Computed values

Crystal, System, Functional, Remark, Result
the gas-phase insertion Nb(CH3)3Cl2 + SiCl2 → Nb(SiCl3)(CH3)3Cl, -, r2SCAN-D4//ωB97X-D3(BJ), the same calculation in ωB97M-V missed its lab check on transition metals' reaction enthalpies, ΔrH(298 K) -101.5 kJ mol⁻¹
gas-phase ligand-exchange reaction SnH₂Cl₂ + AlH₃ → SnH₃Cl + AlH₂Cl, -, CCSD(T)//ωB97X-D3(BJ), not checked against measurements, ΔrH(298 K) -79.3 kJ mol⁻¹
the gas-phase protolysis BBr2F + HF → BBrF2 + HBr, -, PW6B95-D3(BJ)//ωB97X-D3(BJ), -, ΔrH(298 K) -77.5 kJ mol⁻¹
gas-phase silylation reaction Co(CH₂CHCH₂)(CO)₃ + Si₂Cl₆ → Co(SiCl₃)(CO)₃ + SiCl₃CH₂CHCH₂, -, CCSD(T)//ωB97X-D3(BJ), not checked against measurements; a large T1 diagnostic; an atom bridges the metal and another atom in the product, ΔrH(298 K) 11.2 kJ mol⁻¹
gas-phase ligand-exchange reaction TaH(CH₃)₃Cl + BH₃ → TaH₂(CH₃)₃ + BH₂Cl, -, PBE0-D3(BJ)//ωB97X-D3(BJ), not checked against measurements, ΔrH(298 K) 76.1 kJ mol⁻¹
gas-phase insertion pathway from RhH(CO)₄ + SiF₂ to Rh(SiHF₂)(CO)₄, -, r2SCAN-D4//ωB97X-D3(BJ), the same calculation in ωB97M-V missed its lab check on transition metals' reaction enthalpies, ΔrH(298 K) -202.2 kJ mol⁻¹
gas-phase ligand-exchange reaction SnCl₂ + AlH(CH₃)₂ → SnHCl + Al(CH₃)₂Cl, -, PW6B95-D3(BJ)//ωB97X-D3(BJ), not checked against measurements, ΔrH(298 K) -20.0 kJ mol⁻¹
gas-phase HI activation by RuCl₂(CO)₂ through oxidative addition to yield RuHCl₂I(CO)₂, -, r2SCAN-D4//ωB97X-D3(BJ), the same calculation in ωB97M-V missed its lab check on transition metals' reaction enthalpies, ΔrH(298 K) 17.6 kJ mol⁻¹
gas-phase ligand-exchange reaction Ga(CH₃)₂F + Al(CH₃)₃ → Ga(CH₃)₃ + Al(CH₃)₂F, -, r2SCAN-D4//ωB97X-D3(BJ), not checked against measurements, ΔrH(298 K) -68.3 kJ mol⁻¹
gas-phase reaction RuH(O)F₃ + H₂ → RuH₂(O)F₂ + HF, -, PW6B95-D3(BJ)//ωB97X-D3(BJ), "the same calculation in ωB97M-V missed its lab check on transition metals' reaction enthalpies; a species has a lower, rearranged form", ΔrH(298 K) -45.7 kJ mol⁻¹
gas-phase reaction Rh(Me-amd)(CO)₂ + CH₃ → Rh(CH₃NC(CH₃)NCH₂)(CO)₂ + CH₄, "Me-amd: N,N'-dimethylacetamidinate", r2SCAN-D4//ωB97X-D3(BJ), the same calculation in ωB97M-V missed its lab check on transition metals' reaction enthalpies, ΔrH(298 K) -80.9 kJ mol⁻¹
the gas-phase addition Mo((CH3)3CN)2Cl2 + SiH2Cl2 → Mo(SiH2ClNC(CH3)3)((CH3)3CN)Cl3, -, PBE0-D3(BJ)//ωB97X-D3(BJ), not checked against measurements, ΔrH(298 K) -37.3 kJ mol⁻¹
the gas-phase ligand exchange Ru(CH3)Cp(CO)2 + SiH3N(CH3)2 → Ru(N(CH3)2)Cp(CO)2 + SiH3CH3, -, PW6B95-D3(BJ)//ωB97X-D3(BJ), not checked against measurements, ΔrH(298 K) 62.0 kJ mol⁻¹
gas-phase reaction W(CH₃O)₂Cl₃ + CH₃OH → W(CH₃O)₃Cl₂ + HCl, -, r2SCAN-D4//ωB97X-D3(BJ), the same calculation in ωB97M-V missed its lab check on transition metals' reaction enthalpies; strong spin-orbit coupling is left out, ΔrH(298 K) 6.4 kJ mol⁻¹
the gas-phase protolysis SiH2I2 + CH3CH(CH3)OH → SiHI2OCH(CH3)2 + H2, -, ωB97M-V//ωB97X-D3(BJ), -, ΔrH(298 K) -105.4 kJ mol⁻¹; Gibbs free energy of reaction at 100 °C and 1 bar -81.0 kJ mol⁻¹; Gibbs free energy of reaction at 200 °C and 1 bar -73.9 kJ mol⁻¹; Gibbs free energy of reaction at 300 °C and 1 bar -66.9 kJ mol⁻¹; Gibbs free energy of reaction at 400 °C and 1 bar -60.1 kJ mol⁻¹
the gas-phase ligand exchange Cu(dmap)2 + AlH(CH3)2 → CuH(dmap) + Al(dmap)(CH3)2, dmap: 1-dimethylamino-2-propoxide, r2SCAN-D4//ωB97X-D3(BJ), not checked against measurements, ΔrH(298 K) -87.2 kJ mol⁻¹
"gas-phase methyl/chloride exchange between (CH3C5H4)Pt(CH3)3 and TiCl₄, forming (CH3C5H4)Pt(CH3)2Cl and Ti(CH₃)Cl₃", -, PW6B95-D3(BJ)//ωB97X-D3(BJ), not checked against measurements, ΔrH(298 K) 79.0 kJ mol⁻¹
gas-phase reaction between MoOCl₄ and HBr yielding the addition product Mo(OH)BrCl₄, -, CCSD(T)//ωB97X-D3(BJ), not checked against measurements, ΔrH(298 K) 88.8 kJ mol⁻¹
gas-phase protolysis of the iridium hexafluoroacetylacetonate Ir(hfac)(CO)₂ by HI to IrI(CO)₂ + enol Hhfac, "Hhfac: hexafluoroacetylacetone (enol), hfac: hexafluoroacetylacetonate", ωB97M-V//ωB97X-D3(BJ), this method missed its lab check on transition metals' reaction enthalpies, ΔrH(298 K) 70.8 kJ mol⁻¹; Gibbs free energy of reaction at 100 °C and 1 bar 48.0 kJ mol⁻¹; Gibbs free energy of reaction at 200 °C and 1 bar 41.7 kJ mol⁻¹; Gibbs free energy of reaction at 300 °C and 1 bar 35.6 kJ mol⁻¹; Gibbs free energy of reaction at 400 °C and 1 bar 29.6 kJ mol⁻¹
gas-phase insertion pathway from ScCl₃ + GeH₂ to Sc(GeH₂Cl)Cl₂, -, r2SCAN-D4//ωB97X-D3(BJ), the same calculation in ωB97M-V missed its lab check on transition metals' reaction enthalpies; the bond is only partly broken in the product, ΔrH(298 K) -151.5 kJ mol⁻¹
gas-phase insertion pathway from CuI + SiCl₂ to Cu(SiCl₂I), -, CCSD(T)//ωB97X-D3(BJ), the same calculation in ωB97M-V missed its lab check on transition metals' reaction enthalpies, ΔrH(298 K) -125.1 kJ mol⁻¹
gas-phase ligand exchange Cu(iPr-amd) + SiH2I2 → CuI + SiH2IN(C(CH3)(NCH(CH3)2))(CH(CH3)2), "iPr-amd: N,N'-diisopropylacetamidinate", ωB97M-V//ωB97X-D3(BJ), not checked against measurements, ΔrH(298 K) -110.4 kJ mol⁻¹; Gibbs free energy of reaction at 100 °C and 1 bar -102.6 kJ mol⁻¹; Gibbs free energy of reaction at 200 °C and 1 bar -100.5 kJ mol⁻¹; Gibbs free energy of reaction at 300 °C and 1 bar -98.4 kJ mol⁻¹; Gibbs free energy of reaction at 400 °C and 1 bar -96.3 kJ mol⁻¹
the gas-phase protolysis W(NH2)2Cl4 + NH3 → W(NH2)3Cl3 + HCl, -, CCSD(T)//ωB97X-D3(BJ), the same calculation in ωB97M-V missed its lab check on transition metals' reaction enthalpies, ΔrH(298 K) 6.5 kJ mol⁻¹
gas-phase reaction Ta(CH₃)₃Cl₂ + CH₃SH → Ta(CH₃S)(CH₃)₃Cl + HCl, -, CCSD(T)//ωB97X-D3(BJ), the same calculation in ωB97M-V missed its lab check on transition metals' reaction enthalpies, ΔrH(298 K) 57.1 kJ mol⁻¹
gas-phase oxidative addition Mo(EtCp)2 + CH3CH2I → Mo(C2H5)(EtCp)2I, -, ωB97M-V//ωB97X-D3(BJ), this method missed its lab check on transition metals' reaction enthalpies, ΔrH(298 K) -154.1 kJ mol⁻¹; Gibbs free energy of reaction at 100 °C and 1 bar -74.3 kJ mol⁻¹; Gibbs free energy of reaction at 200 °C and 1 bar -52.9 kJ mol⁻¹; Gibbs free energy of reaction at 300 °C and 1 bar -31.6 kJ mol⁻¹; Gibbs free energy of reaction at 400 °C and 1 bar -10.4 kJ mol⁻¹
the gas-phase abstraction Si(CH3)3(N(CH3)2) + NH2 → Si(CH2)(CH3)2(N(CH3)2) + NH3, -, PW6B95-D3(BJ)//ωB97X-D3(BJ), -, ΔrH(298 K) -24.3 kJ mol⁻¹
gas-phase reaction SiCl(CH₃)(OCH₃)₂ + CH₃OH → SiCl(OCH₃)₃ + CH₄, -, PBE0-D3(BJ)//ωB97X-D3(BJ), -, ΔrH(298 K) -102.9 kJ mol⁻¹
gas-phase Ir(EtCp)(CO)_2 + CH₃ ⟶ Ir(cyclo[C(CH₂CH₂)CHCHCHCH])(CO)₂ + CH₄, -, PW6B95-D3(BJ)//ωB97X-D3(BJ), the same calculation in ωB97M-V missed its lab check on transition metals' reaction enthalpies, ΔrH(298 K) -18.0 kJ mol⁻¹
protonolysis reaction PtCl₂(CO)₂ + CH₃C(O)OH → Pt(CH₃C(O)O)Cl(CO)₂ + HCl in the gas phase, -, r2SCAN-D4//ωB97X-D3(BJ), "the same calculation in ωB97M-V missed its lab check on transition metals' reaction enthalpies; a species has a lower, rearranged form", ΔrH(298 K) 66.8 kJ mol⁻¹
the gas-phase abstraction Si(OCH3)4 + F → Si(OCH2)(OCH3)3 + HF, -, PBE0-D3(BJ)//ωB97X-D3(BJ), -, ΔrH(298 K) -158.5 kJ mol⁻¹
gas-phase reaction WCl₆ + CH₃SH → W(CH₃S)Cl₅ + HCl, -, CCSD(T)//ωB97X-D3(BJ), the same calculation in ωB97M-V missed its lab check on transition metals' reaction enthalpies, ΔrH(298 K) -10.7 kJ mol⁻¹
gas-phase insertion pathway from GaF₃ + GeH₂ to Ga(GeH₂F)F₂, -, PBE0-D3(BJ)//ωB97X-D3(BJ), -, ΔrH(298 K) -201.8 kJ mol⁻¹